Simulation summary

| formula | space group | system | functional | remark | result |
|---|---|---|---|---|---|
| RbHfF<sub>5</sub> | Cmce | Ta atom occupying a Hf lattice site (TaHf) | r²SCAN with HSE06 band edges | - | photoluminescence linewidth at room temperature for recombination of a valence-band hole with the defect in charge state 0 0.82 eV |
| Rb<sub>6</sub>InP<sub>3</sub>S<sub>14</sub> | C2/c | missing Rb atom (VRb), on the 8f position with (x, y, z) = (0.09, 0.12, 0.09) | r²SCAN+rVV10 with HSE06 band edges | further charges may be stable | 300 K emission peak width (FWHM) for capture of a CBM electron by the 0 charge state 0.53 eV |
| AlN | - | Er atom occupying an Al lattice site (ErAl) | r²SCAN with HSE06 band edges | - | 300 K emission peak width (FWHM) for capture of a CBM electron by the +1 charge state 0.53 eV |
| LaTmO<sub>3</sub> | Pnma | Tm-on-La antisite defect (TmLa) | r²SCAN with HSE06 band edges | further charges may be stable | photoluminescence linewidth at room temperature for recombination of a valence-band hole with the defect in charge state -2 0.52 eV |